r2SCAN ΔSCF on r2SCAN+rVV10 geometries gives a C atom (in C4H11N; bonded to 3 H and C; one of 3 alike) of reacted tBuNH2 (bonded to the surface, from which Cl came loose) on silicon (100) surface in the 2×1 reconstruction with one chlorine atom bonded to each dimer atom (at a coverage of 0.85/nm²) (remark: not checked against measurements; other products may be lower) a core-level C 1s binding-energy shift (relative to C bonded to 3 H and C in gaseous tBuNH2) of -0.02 eV, an initial-state part of the C 1s shift (relative to C bonded to 3 H and C in gaseous tBuNH2) of 1.48 eV and a final-state (screening) part of the C 1s shift (relative to C bonded to 3 H and C in gaseous tBuNH2) of -1.50 eV.
r2SCAN+rVV10 on rescaled r2SCAN geometries predicts that Cl trapped at a vacancy in Ti [P63/mmc] (vacancies in equilibrium, under 1 bar each of HCl and H2, if no compound forms) (remark: not checked against measurements) has a log₁₀ c_eq (dissolved Cl atoms per host atom, T = 100 °C) of -23.1, a log₁₀ c_eq (dissolved Cl atoms per host atom, T = 400 °C) of -14.7 and a log₁₀ c_eq (dissolved Cl atoms per host atom, T = 800 °C) of -10.7.
r2SCAN predicts that cleavage along the (10-10) plane of hexagonal CdSe [No. 186] (wurtzite, cleaved across the 2.50 Å interlayer spacing, mixed Cd/Se termination on both faces) has a number of broken bonds per unit area of 6.5 per nm² and a P-wave modulus perpendicular to the plane of 72 GPa.
LAK on r2SCAN geometries gives an O atom (bonded to 2 Ga and 1 Zn; 2.91 Å from the defect) (the higher in coupling of 2 such) at an O vacancy with two H 3.4 and 5.8 Å away (charge +2; as one H on metal and a hydroxyl; the missing O was bonded to 2 Ga and 1 Zn; the metals nearest to the vacant site are Ga at 1.7 Å, Ga at 2.0 Å, Zn at 2.2 Å, Ga at 3.3 Å and Zn at 3.4 Å) in amorphous Ga-Zn oxide (Ga:Zn = 2:1) (remark: such values missed their lab check; a learned potential made the glass; includes a lasting rearrangement of the glass) a NQCC C_Q for ¹⁷O of 5.47 MHz.